Compound & System & Method & Remark & Result \\
\hline
N on Si's site near the interface of HfO2 on Si(001) & 1.8 Å into the Si from interface 1, the upper (001) face of Si against HfO2 & HISS & one site in one model; one charge is only metastable; includes a wider rearrangement of the stack; its rebonding leaves an atom further out short of a bond; the same calculation in HSE06 missed its lab check & (-1/-2) charge transition level above the Si VBM 3.23 eV \\
O interstitial near the SiO$_{2}$–Si(110) interface & 1.7 Å into Si, measured from interface 1, 2 Si bonds (q = 0), 2 Si bonds (q = -2) & HSE & one site in one model; one charge is only metastable; its rebonding leaves an atom further out short of a bond; the defect moves or rebonds away from this site; its depth differs with its charge; this method missed its lab check & (0/-1) charge transition level above the Si VBM 3.92 eV; trap depth below the Si conduction band, 0/-1 transition -2.79 eV; ε(0/-1) − E$_{VBM}$, a-SiO$_{2}$ 7.45 eV; separation between the amorphous SiO$_{2}$ conduction-band edge and the 0/-1 trap level, E$_{C}$ − E$_{t}$ 0.02 eV; (0/-2) charge transition level above the Si VBM 2.43 eV; trap depth below the Si conduction band, 0/-2 transition -1.31 eV \\